Crystal; Space group; Method; Remark; Cell volume per atom [Å3/atom]
ordered MgGe0.5Si0.5N2; I-4; GGA-PBEsol; doubtful: it relaxed to a cell whose proportions differ from the given one's by over 8%; 11.2